Computed values

| Compound | Symmetry | Method | Remark | Lowest optical phonon at the zone centre (negative if imaginary) [cm⁻¹] |
|---|---|---|---|---|
| AgCu2Al3 | P2/m | EAM (force field) | doubtful: it relaxed to a cell whose proportions differ from the given one's by over 8% | 80.53 |
| Pt2GeSi | Pmma | PET-OMAD-S (machine-learned potential) | - | 20.12 |
| TiIrO4 | Cmmm | DFT (PBE) | - | -122.7 |
| ordered Sb2S1.5Te1.5 | Cm | PET-OMat-S+D3(BJ) (machine-learned potential) | - | 39.73 |
| HfZr2CN2 | Immm | SevenNet-l3i5 (machine-learned potential) | - | 118.4 |
| Be3ZnS2Se2 | R3m | PET-OMat-S (machine-learned potential) | - | 67.07 |
| YScN2 | P4/mmm | PET-MAD-S 1.6 (machine-learned potential) | - | 36.73 |
| TiSn2S6 | C2/m | PET-OMAD-S+D3(BJ) (machine-learned potential) | - | 43.77 |